{"formula": "monoclinic HfO2", "sg": "P21/c", "case": "Te on O's site, on the O site with 3 Hf neighbours at a mean 2.08 Å, net spin 0 μB at charge +2 and 1 μB at charge +1", "xc": "r2SCAN + one-dimensional multiphonon theory with HSE06 coupling", "remark": "it has rearranged away from the named sites; one charge is never the lowest (negative U); the host also self-traps holes; depends on where the coupling is taken; such values missed their lab check badly, and real capture can be far faster", "direct multiphonon-emission cross section for valence-band hole capture at 300 K, q = +1 [cm²]": 3.9e-19}
{"formula": "slab of Si(110) whose top-layer atoms are each capped with one H", "case": "etch step (*Si)(*SiH)2SiH + HF(g) + H2O(g) → (*Si)(*SiH)SiHF + *SiH2 + H2O(g) (HF breaking the Si-Si chain bond, with H2O as the proton's relay), 1.25 nm² slab model", "xc": "r2SCAN+rVV10", "remark": "this method missed its lab check on barriers; a lower path may exist", "Ea (from the adsorbed state) [eV]": 1.96, "relative TS energy (separated reactants = 0) [eV]": 1.24, "backward activation energy Ea,b (adsorbed products as reference) [eV]": 1.65}
{"formula": "H2O2 adsorbed on bare Rh(111)", "case": "coverage 1.01 per nm², intact", "xc": "r2SCAN+rVV10", "remark": "at best metastable, as a reacted form is lower in r2SCAN+rVV10", "net QTAIM charge of the adsorbate [e]": -0.01, "Δφ upon adsorption [eV]": -0.02}
{"formula": "MnP-type nickel monosilicide", "sg": "Pnma, No. 62", "case": "diffusion of Ni-site Al via Ni vacancies, path: the lowest for long-range travel along one line", "xc": "PBEsol", "remark": "a rival form or path lies close; not checked against measurements", "Em(ΔV/V0 = -1.5%, hydrostatic strain) [eV]": 2.638, "Em(ΔV/V0 = +1.5%, hydrostatic strain) [eV]": 2.409, "Em at +2% biaxial (001) in-plane strain [eV]": 2.157, "migration barrier Em, uniaxially stressed along [100] to -1% strain [eV]": 2.621, "migration barrier Em, uniaxially stressed along [100] to +1% strain [eV]": 2.424}